Simulation summary

AsIPb₂ [R-3m]
functional: r2SCAN+rVV10
ρ: 7.85 g/cc
E_hull (compound itself excluded from the hull): -23 meV/atom
E_coh: 3.05 eV atom⁻¹
N(EF): 0.03 per eV per atom

Zn2TiMoN4 [P3m1]
functional: r²SCAN
ρ: 6.53 g/cc
E_hull (compound itself excluded from the hull): 81 meV/atom
E_coh: 4.75 eV atom⁻¹
N(EF): 0.03 per eV per atom

AgAlHg₆Te₈ [P-42m]
functional: r2SCAN+rVV10
atomic volume: 33.6 Å3/atom

Cl₆PtW [Pmmm]
functional: r2SCAN+rVV10
largest site-resolved magnetic moment: 0.94 μ_B
net magnetization: 0.00 T
energy gain of the FM state over the most stable alternative spin configuration: -111 meV per magnetic atom

Ba₂GeO₄ [C2/m]
functional: the learned potential PET-MAD, at its own relaxed structure and not DFT's
MLIP-relaxed volume: 17.20 Å3/atom
ML-potential energy of formation for structures optimised with the same potential: -2.711 eV atom⁻¹
ML-potential decomposition energy (negative if stable, all structures relaxed with the same potential): 27 meV/atom

PtSiSb2 [Pca21], no spin
functional: r2SCAN+rVV10
ρ: 8.87 g/cc
E_coh: 4.50 eV atom⁻¹
N(EF): 0.049 per eV per atom

TiSi7C8 [P3m1], (11-20) surface
functional: r²SCAN
surface formation energy: 2.51 J m⁻²

MgMn₃Ni₄ [P4/mmm]
functional: r²SCAN
largest site-resolved magnetic moment: 3.79 μ_B
net magnetization: 1.69 T
absolute DOS spin polarization at EF: 2 %
energy gain of the FM state over the most stable alternative spin configuration: 60 meV per magnetic atom